Relaxed structures from a DFT study of a free-standing (0001) film of 4 cation layers cut from hexagonal (P-3m1) La2O3; indexed on a 3.9 × 3.9 × 6.1 Å cell, 2×2 cell, with 5 H2O taken up on each face per 53 Å² cell

They can include metastable forms, forms that only their symmetry keeps from distorting, and reference structures, such as a clean host or a free molecule. Many lattices were held, and may come from another functional. Learned potentials proposed many of the starting structures, and made any amorphous part.

A film (20 H, 16 La and 34 O atoms), relaxed in r2SCAN+rVV10:
70
Lattice="7.8549 0 0 3.9274 6.8025 0 0 0 29.1" pbc="T T F"
H 6.303 0.243 7.033
H 5.745 5.428 6.99
H 2.476 2.151 7.064
O 5.529 6.365 7.172
H 4.53 6.464 7.2
H 5.577 3.395 7.344
H 3.519 0.101 7.664
O 6.99 0.156 7.699
O 6.341 3.806 7.761
O 2.399 2.69 7.858
H 3.65 4.36 8.276
O 3.998 0.06 8.5
La 7.933 2.244 8.79
O 3.892 4.553 9.195
La 6.142 5.509 9.717
La 9.815 5.984 9.784
La 3.72 2.123 9.878
O 8.183 4.232 10.034
O 1.561 0.979 10.178
O 6.047 1.555 10.162
H 0.34 0.257 11.015
H 6.014 2.973 10.989
H 9.396 3.549 10.981
O 5.678 3.743 11.53
O 7.897 6.781 11.517
O 2.313 3.426 11.594
O 3.739 6.429 11.578
La 2.026 1.103 12.914
La 5.861 1.066 12.916
La 7.846 4.595 12.911
La 3.931 4.524 13.157
O 7.862 2.262 13.451
O 3.951 2.223 13.659
O 5.911 5.691 13.679
O 9.79 5.652 13.695
O 2.01 1.13 15.408
O 5.881 1.092 15.39
O 7.837 4.56 15.399
O 3.933 4.519 15.635
La 7.859 2.261 15.917
La 3.968 2.188 16.167
La 5.941 5.708 16.158
La 9.757 5.68 16.175
O 8.017 0.349 17.504
O 6.136 3.024 17.543
O 9.406 3.363 17.539
O 3.929 0.008 17.561
H 2.38 3.272 18.082
H 5.83 3.813 18.068
H 11.425 6.516 18.071
O 3.624 2.586 18.936
O 5.802 5.247 18.867
O 10.225 5.78 18.92
La 1.986 0.857 19.209
La 8.097 4.673 19.301
La 5.659 1.277 19.358
O 7.931 2.257 19.947
La 3.97 4.544 20.218
O 3.845 0.01 20.555
H 7.911 2.19 20.909
O 5.416 2.986 21.241
O 9.563 4.447 21.348
O 4.898 6.693 21.32
H 4.064 0.081 21.487
H 7.327 0.188 21.82
O 6.327 0.28 21.805
H 9.926 6.151 21.793
H 5.593 6.469 21.946
H 5.686 2.454 21.996
H 9.336 3.907 22.11
